Computed values

Q: What does HSE06 ΔSCF on r²SCAN geometries give for a Zn atom (with a share of the trapped electrons; neighbours O at 2.03, 2.04 and 2.13 Å; nearest metal Zn at 2.61 Å; 2.01 Å from the defect) at an O vacancy holding one H (charge -1; as H on metal; the missing O was bonded to 4 Zn; nearest metals Zn at 1.9 Å, Zn at 2.0 Å, Zn at 2.1 Å, Zn at 2.2 Å and Zn at 3.4 Å) in amorphous gallium zinc oxide with an atomic Ga:Zn ratio of 1:5 (remark: not checked against measurements; a learned potential made the glass; it may ionize in a larger cell; metals trap two of the electrons, and in HSE06 such forms are almost never as stable as charge +1; without the cell's charged background, about 0.2 eV higher per unit of positive charge)?
A: The EB(Zn 2p) − ⟨EB(Zn 2p, defect-free film)⟩ is -0.50 eV.